Calculated properties

Formula & Symmetry & Case & Functional & Remark & Electron band mass [m₀] \\
\hline
MgO$_{6}$Sr$_{2}$W & I4/m & -1% biaxial strain in the (001) plane & revPBE+SOC & doubtful & 1.37 \\
Ga$_{3}$InP$_{4}$ & R3m & +2.4% uniaxial strain along [1-100] & LDA & - & 0.12 \\
CdMgO$_{4}$Zn$_{2}$ & Pm & +2% uniaxial strain along [001] & PBE+D3 & - & 0.17 \\
C$_{2}$Mg$_{2}$O$_{3}$Te$_{3}$ & C2 & - & r2SCAN & - & 0.39 \\
AlGa$_{2}$O$_{6}$Sc & P1 & +1% biaxial strain in the (100) plane & LDA & - & 0.35 \\
hexagonal CsMgCl3 & P63/mmc & +1.5% uniaxial strain along [0001] & WC & - & 0.38 \\
Al$_{2}$GaN$_{4}$Y & P3m1 & - & WC & - & 0.22 \\
MoTe$_{4}$W & P$\bar{6}$m2 & - & PBE & - & 0.52 \\
Ba$_{2}$O$_{6}$SnTi & P4/mmm & +2% uniaxial strain along [001] & r²SCAN+rVV10 & - & 0.39 \\
N$_{4}$O$_{4}$Ta$_{3}$V & Cm & - & r2SCAN & - & 1.17 \\
BiLiO$_{6}$SnTi & R3 & +2.25% uniaxial strain along [11-20], other dimensions held & PBEsol & - & 3.32 \\
AlB3N4 & Imm2 & at 6 GPa & r2SCAN & doubtful & 0.82 \\